{"formula": "reaction Ir(MeCp)(chd)* + O* → Ir(cyclo[C(CH2)CHCHCHCH])(chd)* + OH* on Ir(100)", "case": "chd: 1,3-cyclohexadiene", "xc": "harmonic transition-state theory on RPBE//rev-vdW-DF2", "remark": "an adsorbate's ring lies on the surface, and has nearly left its metal", "common logarithm of the rate constant of the forward reaction in s⁻¹ per site, at 200 °C and unit coverages": 2.4, "common logarithm of the rate constant of the forward reaction in s⁻¹ per site, at 300 °C and unit coverages": 4.2, "common logarithm of the rate constant of the forward reaction in s⁻¹ per site, at 400 °C and unit coverages": 5.5, "log10 of the reverse rate constant in s⁻¹ at 300 °C, per site at unit coverages": -4.9}
{"formula": "reaction Mo(CH2CHCH2)Cp(CO)2* → Mo(CH2CHCH2)Cp(CO)* + CO* on Mo(321) precovered with 10.8 O per nm²", "case": "in-plane cell area 1.67 nm²", "xc": "harmonic transition-state theory on r2SCAN+rVV10//rev-vdW-DF2", "remark": "the same calculation in rev-vdW-DF2 missed its lab check on clean surfaces' barriers; an adsorbed state may be short-lived; it may split as it lands; the barrier may be far too high, as the path may not begin at the reactant's lowest pose; the saddle has no imaginary mode on a rigid slab; may be too fast, as any rise to the separated fragments isn't counted", "log10 of the forward rate coefficient in s⁻¹ at 200 °C": -0.6, "log10 of the forward rate coefficient in s⁻¹ at 300 °C": 1.2, "log10 of the forward rate coefficient in s⁻¹ at 400 °C": 2.5}
{"formula": "reaction Rh(C2H4)2(acac)* → Rh(C2H4)2* + acac* on Rh(211) precovered with 4.5 Si per nm²", "case": "1.78 nm² cell, acac: acetylacetonate", "xc": "harmonic transition-state theory on rev-vdW-DF2", "remark": "this method missed its lab check on clean surfaces' barriers; may be too fast, as any rise to the separated fragments isn't counted", "log10 of the forward rate coefficient in s⁻¹ at 200 °C": 9.1, "log10 of the forward rate coefficient in s⁻¹ at 300 °C": 10.0, "log10 of the forward rate coefficient in s⁻¹ at 400 °C": 10.6, "log10 of the reactive sticking coefficient at 300 °C": 0.0}
{"formula": "SiH4* + F* → SiH3* + HF* over Ru(0001) at an F precoverage of 11.8 per nm²", "case": "in-plane cell area 1.02 nm²", "xc": "harmonic transition-state theory on optB88-vdW//rev-vdW-DF2", "remark": "the same calculation in rev-vdW-DF2 missed its lab check on clean surfaces' barriers; the barrier may be too high, as the path starts above the reactants' lowest state; only an estimate, as no saddle converged", "common logarithm of the rate constant of the forward reaction in s⁻¹ per site, at 200 °C and unit coverages": -2.2, "common logarithm of the rate constant of the forward reaction in s⁻¹ per site, at 300 °C and unit coverages": 0.5, "common logarithm of the rate constant of the forward reaction in s⁻¹ per site, at 400 °C and unit coverages": 2.4}
{"formula": "reaction Al(CH3)2Cl* → Al(CH3)Cl* + CH3* on Al-terminated θ-CuAl2(001) precovered with 3.8 (Cp) per nm²", "case": "in-plane cell area 1.83 nm²", "xc": "harmonic transition-state theory on rev-vdW-DF2", "remark": "this method missed its lab check on clean surfaces' barriers; the surface itself rearranges; an adsorbed state may be short-lived; the barrier may be far too high, as the path may not begin at the reactant's lowest pose; the layer rearranges into a higher form than its reference, and a lower one may exist; the search may have missed a lower arrangement of the layer; may be too fast, as any rise to the separated fragments isn't counted", "log10 of the forward rate coefficient in s⁻¹ at 200 °C": -5.8, "log10 of the forward rate coefficient in s⁻¹ at 300 °C": -2.9, "log10 of the forward rate coefficient in s⁻¹ at 400 °C": -0.8}
{"formula": "the reaction TiI4* → TiI3* + I* on Al-terminated γ-TiAl(110) precovered with 8.8 H per nm²", "case": "1.37 nm² cell", "xc": "harmonic transition-state theory on r2SCAN+rVV10//rev-vdW-DF2", "remark": "the same calculation in rev-vdW-DF2 missed its lab check on clean surfaces' barriers; the energy of spin polarization is rev-vdW-DF2's; the slab's lower magnetic state isn't used; may be too fast, as any rise to the separated fragments isn't counted; DFT didn't follow the whole path", "log10 of the forward rate coefficient in s⁻¹ at 200 °C": 9.6, "log10 of the forward rate coefficient in s⁻¹ at 300 °C": 10.1, "log10 of the forward rate coefficient in s⁻¹ at 400 °C": 10.4, "decadic logarithm of the reactive sticking coefficient at 300 °C in the absence of blocking by the layer": 0.0}
{"formula": "dissociation step *RuH2(PF3)4 → *RuH2(PF3)3 + *PF3 on the (110) facet of RuAl terminated by both Al and Ru", "xc": "harmonic transition-state theory on optB88-vdW//rev-vdW-DF2", "remark": "the same calculation in rev-vdW-DF2 missed its lab check on barriers; a pose with a barely broken bond is lower; only an estimate, as no saddle converged", "log10 of the forward rate coefficient in s⁻¹ at 200 °C": 9.2, "log10 of the forward rate coefficient in s⁻¹ at 300 °C": 9.8, "log10 of the forward rate coefficient in s⁻¹ at 400 °C": 10.2}
{"formula": "the reaction CH3CCHCCH* → CH2CCHCCH* + H* on Al-terminated NiAl(100)", "xc": "harmonic transition-state theory on optB88-vdW//rev-vdW-DF2", "remark": "the same calculation in rev-vdW-DF2 missed its lab check on barriers", "log10 of the forward rate coefficient in s⁻¹ at 200 °C": 4.7, "log10 of the forward rate coefficient in s⁻¹ at 300 °C": 6.1, "log10 of the forward rate coefficient in s⁻¹ at 400 °C": 7.1, "log10 of the reverse rate constant in s⁻¹ at 300 °C, per site at unit coverages": 4.9}
{"formula": "the reaction Hf(HN(CH3)2)(NH2)(Cp)* → Hf(NH2)(Cp)* + HN(CH3)2* on Hf/N-terminated HfN(100)", "xc": "harmonic transition-state theory on rev-vdW-DF2", "remark": "this method missed its lab check on barriers", "log10 of the forward rate coefficient in s⁻¹ at 200 °C": 12.4, "log10 of the forward rate coefficient in s⁻¹ at 300 °C": 12.6, "log10 of the forward rate coefficient in s⁻¹ at 400 °C": 12.7, "log10 of the reverse rate constant in s⁻¹ at 300 °C, per site at unit coverages": 5.3}
{"formula": "the reaction SiCl3CH3* → CH3* + SiCl3* on Co/Si-terminated CoSi2(110)", "xc": "harmonic transition-state theory on optB88-vdW//rev-vdW-DF2", "remark": "the same calculation in rev-vdW-DF2 missed its lab check on barriers; a lower path, on which other bonds change too, may exist", "log10 of the forward rate coefficient in s⁻¹ at 200 °C": -6.0, "log10 of the forward rate coefficient in s⁻¹ at 300 °C": -2.9, "log10 of the forward rate coefficient in s⁻¹ at 400 °C": -0.7, "log10 of the reverse rate constant in s⁻¹ at 300 °C, per site at unit coverages": -5.8, "log10 of the reactive sticking coefficient at 300 °C": -14.3}